DFT results

DFT-PBEsol predicts that the tetragonal Ta-V-Mn compound Ta4VMn5 (101) surface in P4/mmm (11.7 Å thick layer) has a work function φ of 4.00 eV.
DFT (LDA) gives the tetragonal Ni-Mn-Ga compound Ni2MnGa (100) surface in I4/mmm (5.6 Å thick layer) a work function φ of 4.74 eV.
MS2 gives the (001) face of monoclinic rhodium arsenide (RhAs2) in P2_1/c (5.6 Å thick layer) a work function φ of 4.79 eV.
DFT-r2SCAN predicts that the monoclinic YScMn2CSi2 (010) surface in Cm (5.5 Å thick layer) has a work function φ of 3.92 eV.
DFT-PBEsol predicts that the hexagonal Zr-Ag-Zn compound Zr2AgZn6 (10-10) surface in P6/mmm (13.1 Å thick layer) has a work function φ of 4.33 eV.
DFT-r2SCAN gives a slab model of the (010) surface of La-Ni-Zn compound LaNi2Zn5 (ca. 7 Å thick, in the ordered crystal's own setting, outermost Zn sites occupied by Hg) a work function φ of 3.94 eV.
DFT (LDA) gives the rhombohedral Ba-Pd-Au compound BaPd2Au (11-20) surface in R-3m (11.6 Å thick layer) a work function φ of 3.80 eV.
DFT-PBEsol gives the (100) face of tetragonal gold gallium tin antimonide (Au4GaSnSb2) in I4/mmm (14.0 Å thick layer) a work function φ of 4.57 eV.